Calculated properties

- amorphous SiO<sub>2</sub> terminated with free OH groups at 1.4 per nm², etch step (*O)3Si(OH) + H2O(g) + H2O(g) → (*O)2Si(OH)2 + *OH + H2O(g) (H2O breaking the Si-O back bond, with a second H2O as the proton's relay), initial d(Si-O) = 1.62, 1.64, 1.64, 1.66 Å at the reacting Si, 1.66 Å bond broken, cell area 1.45 nm²: HSE06-D3(BJ)//r2SCAN+rVV10 (remark: r2SCAN+rVV10 missed its lab check on barriers; a higher saddle may lie on the way; one patch of a glass that a learned potential made; one site of one small amorphous model; the barrier may be largely the molecule's release from another site; the surface is metastable, as it has a lower form) energy barrier from the adsorbed reactants to the transition state 1.57 eV, transition-state energy relative to the separated reactants -0.29 eV, E<sub>a</sub>,rev (from adsorbed products) 2.05 eV
- the reaction AlBrCl* → AlCl* + Br* on D023-ZrAl3(110): non-spin-polarized r2SCAN+rVV10//rev-vdW-DF2 (remark: the same calculation in rev-vdW-DF2 missed its lab check; these minima needn't be the lowest) forward barrier height from the neighbouring reactant-side minimum to the transition state 0.220 eV, reverse activation barrier from the local minimum immediately after the transition state 0.178 eV
- substitutional S–V_Al pair diffusion along the Σ3 (111)[1-10] symmetric tilt grain boundary in CsCl-type NiAl: DFT-PBEsol (remark: not checked against measurements; the defect's lowest form includes an antisite, and might come apart) ΔE<sub>seg</sub> (reference: same defect in bulk NiAl, negative = segregation favored) -0.45 eV
- W<sub>2</sub>N [No. 141], freestanding 1.13-nm-thick (101)-oriented thin film, [010] transport at 300 K, slab of 18 atomic layers with two tungsten-terminated surfaces, each cleaved 0.94 Å above the subsurface N/W layer: DFT-r2SCAN (remark: not checked against measurements; magnetic here, unlike the bulk, perhaps spuriously; functionals differ widely on its moments) width-normalized ballistic conductance at ΔE<sub>F</sub> = -0.2 eV 5.95 G₀/nm, width-normalized ballistic conductance at ΔE<sub>F</sub> = -0.1 eV 6.34 G₀/nm, width-normalized ballistic conductance at ΔE<sub>F</sub> = +0.1 eV 6.65 G₀/nm, width-normalized ballistic conductance at ΔE<sub>F</sub> = +0.2 eV 7.02 G₀/nm
- rock salt GaN with Mg on 8.33% of the cation sites and Sn on 8.33% of the cation sites, stress-free, one quasi-random Ga40Mg4Sn4N48 cell: DFT-PBEsol (remark: the same calculation in r2SCAN+rVV10 missed its lab check) total energy relative to the wurtzite structure 684.2 meV per formula unit
- oxidative addition [Ir(Me-amd)(CO)<sub>2</sub>] + SiH<sub>2</sub>Cl<sub>2</sub> → [IrH(Me-amd)(SiHCl<sub>2</sub>)(CO)<sub>2</sub>] in the gas phase, Me-amd: N,N'-dimethylacetamidinate: PBE0-D3(BJ)//ωB97X-D3(BJ) (remark: the same calculation in ωB97M-V missed its lab check on transition metals' reaction enthalpies) ΔH<sub>r</sub>(T = 298 K) -84.2 kJ/mol
- monoclinic ZrO<sub>2</sub> [No. 14], Sc<sub>Zr</sub>–Ti<sub>Zr</sub> pair, charge 0, spin 1/2, about C1 symmetry, nucleus: Zr with 7 O at 2.06 to 2.26 Å, 2.26 Å from the atom with the most spin: PBEsol on HSE06 geometries (remark: a lower, rearranged state exists; the isotropic part lacks core polarization) axial hyperfine parameter b of ⁹¹Zr (defined by A∥ = a + 2b) 0.27 MHz
- unsupported 6-cation-layer (100) slab cleaved from ferroelectric o-HfO<sub>2</sub> (Pca21), polar axis c, 1 by 2 supercell, bare, Zr_Hf doping at 1 per 51 Å² cell, dopants in the subsurface cation layer: one-shot HSE06 on r2SCAN+rVV10 orbitals and geometries (remark: not checked against measurements; the k-mesh can miss a band edge) depth of the valence band maximum below the vacuum level of the face near the dopants 8.41 eV, VBM depth below the far-side vacuum level 8.44 eV, surface electron affinity on the side of the slab closer to the dopants 2.89 eV, E<sub>EA</sub> at the face opposite the dopant side 2.93 eV, calculated energy band gap (counting any surface states) 5.52 eV
- reaction AlCpI2* → AlCpI* + I* on Al/Cu-terminated θ-CuAl2(101): rev-vdW-DF2 (remark: this method puts whole depositions too far uphill) reaction energy at infinite separation of the adsorbed species 0.03 eV
- grain boundary diffusion of N in bcc Mo along the Σ3(111)[1-10] symmetric tilt boundary: DFT-r2SCAN (remark: this method missed its lab check) ΔE<sub>seg</sub> (reference: most stable solute site in bulk Mo, negative = segregation favored) -2.46 eV
- gaseous isopropanol (iPrOH), C atom (bonded to 3 H and C; one of 2 alike), free molecule: all-electron r2SCAN ΔSCF on r2SCAN+rVV10 geometries XPS chemical shift of C 1s vs. C bonded to 4 H in CH<sub>4</sub>(g) -0.29 eV
- zinc-blende GaP, Si<sub>Ga</sub>–V<sub>Ga</sub> pair, charge 0, spin 1, about Cs symmetry, nucleus: P with 4 Ga at 2.36 to 2.39 Å, 3.85 Å from the atom with the most spin, mean of 2 alike: DD-PBE0 on HSE06 geometries (remark: the isotropic part lacks core polarization) isotropic ³¹P hyperfine coupling constant 18.0 MHz, b(³¹P) (A∥ = a + 2b) 7.91 MHz